Simulation summary

[HSE06] alpha-Al2O3 (space group R-3c), interstitial Fe, charge +3, spin 1/2, about Ci symmetry, nucleus: Al with 6 O at 1.80 to 2.10 Å, 2.85 Å from the atom with the most spin, mean of 2 alike, the lower in isotropic coupling's size of 2 such: e²qQ/h of ²⁷Al = -2.99 MHz, asymmetry parameter η = 0.53, spin-up minus spin-down electron count in the atom's Voronoi cell = 0.001 electrons
[DD-PBE0 on HSE06 geometries] AlN (aluminium nitride), O-vacancy pair (O(N)–V(Al)), charge -1, spin 1/2, about C1 symmetry, nucleus: Al with 4 N at 1.86 to 1.89 Å, 1.86 Å from the atom with the most spin: e²qQ/h of ²⁷Al = 2.79 MHz, spin-up minus spin-down electron count in the atom's Voronoi cell = 0.001 electrons
[r2SCAN on HSE06 geometries] low quartz (silicon(IV) oxide), Al-C pair (Al(Si)–C(Si)), charge +1, spin 1, about C1 symmetry, nucleus: Al with 4 O at 1.68 to 1.81 Å, part of the defect, 3.56 Å from the atom with the most spin: e²qQ/h of ²⁷Al = -11.3 MHz, spin-up minus spin-down electron count in the atom's Voronoi cell = -0.013 electrons